Computed values

We ran r2SCAN+rVV10//rev-vdW-DF2 on CHCHCHCC(a) → CCHCHCC(a) + H(a) on the Ir(100) facet (remark: not checked against measurements) and found that its reaction energy (each species adsorbed separately) is 0.13 eV.